[r2SCAN with a full core hole] a-InGaZnO₄ at a low density of 5.53 g/cm³, O atom (neighbours Ga at 1.85 Å (which has 4 O), Ga at 1.89 Å (4 O), Zn at 2.03 Å (4 O); 2.53 Å from the defect) at an O vacancy (charge +2; the missing O was bonded to 1 In, 1 Ga and 1 Zn; nearest metals Zn at 2.4 Å, In at 2.5 Å, Ga at 2.7 Å, Zn at 3.0 Å and In at 3.2 Å) (remark: such values missed their lab check; a learned potential made the glass): defect-induced shift of the same atom's O K-edge onset = 0.11 eV, centre-of-gravity shift of the O K-edge absorption spectrum with respect to the same atom in the defect-free cell = -0.23 eV